DFT results

crystal  symmetry  case  functional  remark  result
cubic AlOs  Pm3̄m  dissolved Hf, rich limits from the elemental reference phases or the onset of spontaneous vacancy formation, neglecting secondary compound phases  optB86b-vdW on r2SCAN geometries  the same calculation in r2SCAN missed its lab check; this route is in doubt  activation energy for Os-vacancy-mediated diffusion at equilibrium under Os-rich conditions, referenced to the most stable site 5.37 eV; Q (V_Os mechanism, equilibrium, Al-rich, from the most stable site) 3.39 eV
the intermediate in the aqueous cleavage of the Mo-O bond of MoO2(OH)-OMoO2OH (a cluster model of MoO3) by F⁻  -  6 further explicit waters, etchant at 1 mol/L, a path on which the metal first binds the new group; at this point: with the bond whole and a new group other than water on the metal  ωB97M-V/SMD//B3LYP-D4  -  Wiberg bond index (WBI) for the Mo-O bond to the departing group 0.72; intrinsic atomic orbital (IAO) charge on the Mo center 1.93 e; q_IAO(leaving O) -0.81 e; Mo-F WBO (newly formed bond) 0.56
hexagonal GaN  P6₃mc  recoiling N atom, wurtzite, PKA bonded to 4 Ga, 192-atom supercell at 0 K, launched away from a bonded neighbor about 3° off that bond axis, 68° from the direction to a bonded neighbor, 107° from the c axis, impact parameter 1.4 Å with the N atom 4.3 Å ahead, single trajectory at a PKA energy of 17.2 eV  PBEsol on r2SCAN geometries  not checked against measurements  stored energy of the relaxed damage 7.39 eV
•Si≡N3 defect near the Si₃N₄/GaN(11̄00) interface  -  4.5 Å into the amorphous Si3N4 from interface 1, total charge 0, reaction: Si• + H2 → Si-H + H  HSE06 + transition-state theory with a kT/h prefactor  one path at one site in one model; the released atom ends up bonded, not free; not checked against measurements  log10 of the ZPE-corrected forward rate constant in s⁻¹ at 125 °C 8.8; log10 of the ZPE-corrected forward rate constant in s⁻¹ at 400 °C 10.7
5-layer stack of H-MoTe2 in AbA CaC AbA BcB CaC stacking  -  atomic planes listed from the bottom, A/B/C for anions and a/b/c for cations  optB86b-vdW  not checked against measurements; sensitive to the choice of valence shells  interlayer gap d between layers 1 and 2 from the bottom, measured between facing atomic planes 3.448 Å; interlayer gap d between layers 2 and 3 from the bottom, measured between facing atomic planes 3.449 Å; interlayer gap d between layers 3 and 4 from the bottom, measured between facing atomic planes 3.446 Å; interlayer gap d between layers 4 and 5 from the bottom, measured between facing atomic planes 3.445 Å
pristine RuAl(110)  -  ordered monolayer of the alcohol C10H5F17O (R-OH → RO* + ½ H2, R = 1H,1H,2H,2H-perfluorodecyl), areal density 3.19 nm⁻², 2-molecule supercell  optB88-vdW on rev-vdW-DF2 geometries  not checked against measurements; r2SCAN+rVV10's magnetism here may be an artefact  average reaction energy per adsorbate (uncoated surface and gas as reference, negative = favourable) -2.25 eV
In₂O₃ in the amorphous phase  -  O atom (bonded to 4 In; 3.07 Å from the defect) at an O vacancy with one H 3.3 Å away (charge -1; as H on metal; the missing O was bonded to 3 In; the metals nearest to the vacant site are In at 1.4 Å, In at 1.9 Å, In at 2.3 Å, In at 3.1 Å and In at 3.8 Å)  LAK on r2SCAN geometries  such values missed their lab check; a learned potential made the glass; metals trap two of the electrons, and in HSE06 such forms are almost never as stable as charge +1  ¹⁷O quadrupole coupling C_Q (eQV_zz/h) 2.71 MHz
Cu  Fm3̄m  ordered alloy with S on 1 of 16 Cu sites, Cu₁₅S, neutral, Im-3m symmetry  r²SCAN  good to about 1 Å³  solute-induced change in volume ΔV per atom of sulfur, referenced to the pure matrix 4.1 Å^3
solution-phase reaction Si(CH₃)₂(OSiH₃)(CH₂CH₃) + H₂O → Si(OH)(CH₃)₂(CH₂CH₃) + SiH₃(OH) (solvent: water)  -  1 M undissociated species in pure water, implicit solvent only  LC-ωPBE-D3(BJ)/SMD//B3LYP-D4  checked against only a few measurements  Gibbs free energy change for the reaction at 25 °C 10.9 kJ/mol
4H-CSi  P6₃mc  Ti_Si–Hᵢ complex, 4H polytype, charge 0, spin 1/2, on the quasi-cubic site of Si, about Cs symmetry, nucleus: C with 3 Si at 1.83 to 1.85 Å and 1 Ti at 1.98 Å, 1.98 Å from the atom with the most spin, mean of 2 alike  HSE  this charge is never the stable one  isotropic ¹³C hyperfine coupling constant -8.66 MHz; b(¹³C) (where A∥ = a + 2b) -0.70 MHz; integrated spin magnetization in the atom's Voronoi volume -0.001 electrons; s-projected spin magnetization within the atom's PAW sphere -0.002 electrons; p-projected spin magnetization within the atom's PAW sphere -0.009 electrons
bare monoclinic HfO2(001)  -  ordered monolayer of the carboxylic acid C7H5F9O2 (R-COOH → RCOO* + H*, R = 1H,1H,2H,2H-perfluorohexyl, H* on a surface anion), 3.79 molecules per nm², 1 per cell  rev-vdW-DF2  this kind of calculation missed its lab check; includes a rearrangement of the surface  height of the monolayer's topmost atom above that of the uncoated surface, excluding hydrogen atoms 9.3 Å
hydroxylated MgO(111) with 13.1 bridging OH/nm², plus 4.4 adsorbed HCl/nm²  -  A = 0.92 nm² per surface cell  HSE06//r2SCAN+rVV10  a rebuilt layer, which a real surface needn't reach  ΔV_vac relative to the unmodified surface, referenced to the bulk-like potential in the slab interior 3.49 eV